First-principles data

a Se vacancy near the interface of h-BN on monolayer WSe2 (1.6 Å into the monolayer WSe2 from interface 1) was studied in r2SCAN+rVV10 (remark: one site in one model; one charge is only metastable; includes a wider rearrangement of the stack; the same calculation in HSE06 missed its lab check), where its thermodynamic charge transition level ε(-1/-2) relative to the valence band maximum of monolayer WSe2 equals 1.77 eV.
Within HSE06+D3(BJ), a Se vacancy with added F near the interface of amorphous Al2O3 on monolayer WSe2 (1.6 Å into the monolayer WSe2 from interface 1) (remark: one site in one model; a metastable level; this method missed its lab check) is found to have a thermodynamic charge transition level ε(+1/0) relative to the valence band maximum of monolayer WSe2 of 0.80 eV.